First-principles data

At the PET-OMat-S (machine-learned potential) level, Ba$_{2}$Mg$_{4}$Cu$_{2}$ZnCd (space group P4mm, No. 99) shows an enthalpy of formation of -0.12 eV atom⁻¹.

According to DFT-r2SCAN, the Ti-Co-Al compound TiCo$_{3}$Al$_{2}$ (space group P4/mmm, No. 123) (remark: doubtful) has an enthalpy of formation of -0.51 eV atom⁻¹.

At the PET-OMat-S (machine-learned potential) level, Hf$_{3}$TaSiGe (space group Ama2, No. 40) shows an enthalpy of formation of -0.62 eV atom⁻¹.

According to DFT (LDA), Hg$_{2}$Cd$_{3}$Se$_{3}$Te$_{2}$ (space group Cm, No. 8) (remark: doubtful: it includes the strain energy of another functional's geometry) has an enthalpy of formation of -0.31 eV atom⁻¹.

According to DFT-PBEsol, Hg3Zn4Te7 (space group R3m) (R3m order with 29% unlike pairs) has an enthalpy of formation of -0.27 eV atom⁻¹.

According to DFT-r2SCAN, Lu6TeO12 (space group R-3) has an enthalpy of formation of -3.42 eV atom⁻¹.

At the DFT-r2SCAN level, the Mn-Fe-Co-Ni compound MnFeCo$_{2}$Ni (space group Fmm2, No. 42) (remark: doubtful: it includes the strain energy of another functional's geometry) shows an enthalpy of formation of 0.09 eV atom⁻¹.

According to DFT-r2SCAN, Mn$_{2}$GeBr$_{6}$ (space group P$\bar{3}$1c, No. 163) (remark: doubtful: it includes the strain energy of another functional's geometry) has an enthalpy of formation of -1.13 eV atom⁻¹.